In3Ga2AlAs6 in Pm, #6, neutral antisite arsenic on the gallium sublattice (site 1 of 2), 24 atoms per supercell, pure elements as reference by rMS-RPBEl (remark: doubtful: it includes the strain energy of another functional's geometry) => E_form 1.78 eV
Li14P2N6O3 in P-3, #147, neutral native oxygen interstitial, 25 atoms per supercell, pure elements as reference by DFT-PBEsol => E_form -0.96 eV
CrRu3 in P63/mmc, (0001) surface, 6.3 Å film by WC (remark: doubtful: it includes the strain energy of another functional's geometry) => surface energy σ 2.91 J m⁻²
Ru5Si3 in Pbam, #55 by DFT-r2SCAN => density of states within about 0.4 eV of the Fermi energy 0.735 states/eV per atom
BiSe2 in C2/m, #12, two-dimensional (2D) nanosheet, 1 monolayer by HSE06+D3 => VBM depth below vacuum 5.87 eV
Ni6Sb in P4/mmm, #123, cobalt dopant on a nickel site (site 2 of 3), 1 out of 24 by DFT-PBEsol => density of states within about 0.4 eV of the Fermi energy 1.275 states/eV per atom, spin polarisation of the electronic states near the Fermi level -35.19 %, total spin moment m_s of the cell 9.135 μB, highest spin moment of any atom 1.841 μB
Nb2CoRuAl in C2/c, #15 by DFT-r2SCAN => density of states within about 0.4 eV of the Fermi energy 0.794 states/eV per atom, mixing energy relative to Nb2Co2Al and Nb2Ru2Al in the Immm structure -4.532 meV per atom
Mg2Pt5AsP in P4mm by DFT-PBEsol (remark: doubtful: the cell and its end members may not have kept one structure) => mixing energy relative to Mg2Pt5P2 and Mg2Pt5As2 in the P4/mmm structure 3.154 meV per atom